DFT results

Calculations on the reaction Ru(EtCp)(dmpd)* + O* → Ru(dmpd)* + cyclo[C(CH2CH3)(O)CHCHCHCH]* on Ru(0001) precovered with 5.0 O per nm² (1.59 nm² cell, dmpd: 2,4-dimethylpentadienyl) with rev-vdW-DF2 (remark: this method missed its lab check on clean surfaces' barriers; a lower path, on which other bonds change too, may exist; DFT didn't follow the whole path; the clean surface's cell may differ in width; the clean surface's value is doubtful; it binds differently on the clean surface) yield a change in apparent activation energy relative to the clean surface, both measured from the gas phase of 0.05 eV. Calculations on the transfer of one hydrogen atom from CH₃OH* to the surface, leaving CH₃O*, on Mo(110) initially covered with 2.3 Cp rings/nm² (cell cross-section 1.75 nm^2) with r2SCAN+rVV10//rev-vdW-DF2 (remark: the same calculation in rev-vdW-DF2 missed its lab check on clean surfaces' barriers; the barrier may be too high, as the path starts above the reactants' lowest state; the clean surface's cell may differ in width) yield a change in apparent activation energy relative to the clean surface, both measured from the gas phase of 0.28 eV.